Simulation summary

| Compound | Functional | Remark | Result |
|---|---|---|---|
| single W adatom on Cu(111) with In in a quarter of its top layer | transition-state theory on r²SCAN+rVV10 | not checked against measurements; the adatom is metastable, as it's lower once it enters or rearranges the surface; functionals disagree on its spin; the added element's arrangement is assumed | single-path hopping rate in the most favourable direction at 25 °C 44 s⁻¹; single-path hopping rate in the most favourable direction at 100 °C 6000 s⁻¹; single-path hopping rate in the most favourable direction at 250 °C 1.6e+06 s⁻¹; single-path hopping rate in the most favourable direction at 400 °C 3.6e+07 s⁻¹ |
| single Cu adatom on a 1-ML pseudomorphic Au overlayer on Ru(0001) | transition-state theory on r²SCAN+rVV10 | not checked against measurements; the added element's arrangement is assumed | single-path hopping rate in the most favourable direction at 25 °C 5.7e+10 s⁻¹ |